First-principles data

hybrid DFT (HSE06) gives O15Ti6W [P2_1/m] a calculated minimum direct energy gap of 3.40 eV and a calculated energy gap including spin-orbit interaction of 2.75 eV.
hybrid DFT (HSE06) predicts that CaMnO5Si [C2/c] has a calculated minimum direct energy gap of 3.43 eV.
hybrid DFT (HSE06) predicts that Bi4Ga5O18Rh3 [P2] has a calculated minimum direct energy gap of 2.75 eV.
hybrid DFT (HSE06) predicts that O7Sr8 [Fm-3m] has a calculated minimum direct energy gap of 1.74 eV.
hybrid DFT (HSE06) gives Ba3O4Zn [I-43d] a calculated minimum direct energy gap of 4.43 eV.
hybrid DFT (HSE06) gives half-Heusler YAuSn [F-43m] a calculated minimum direct energy gap of 1.46 eV and a calculated energy gap including spin-orbit interaction of 0.00 eV.
hybrid DFT (HSE06) predicts that BeMg2Te4Zn [Pc] has a calculated minimum direct energy gap of 3.18 eV.
hybrid DFT (HSE06) gives CaAu2HfO4 [C2/c] a calculated minimum direct energy gap of 3.48 eV and a calculated energy gap including spin-orbit interaction of 3.19 eV.
DFT (PBEsol) gives AlBe3CuO5 [R3m] a calculated minimum direct energy gap of 2.40 eV.
hybrid DFT (HSE06) predicts that Ca3Cu4N4Sr [P-42m] has a calculated minimum direct energy gap of 1.25 eV and a calculated energy gap including spin-orbit interaction of 1.21 eV.
hybrid DFT (HSE06) predicts that Cs2Se4ZnZr [Fddd] has a calculated minimum direct energy gap of 3.45 eV and a calculated energy gap including spin-orbit interaction of 3.44 eV.
hybrid DFT (HSE06) predicts that F3NY2 [I-42d] has a calculated minimum direct energy gap of 4.92 eV and a calculated energy gap including spin-orbit interaction of 4.63 eV.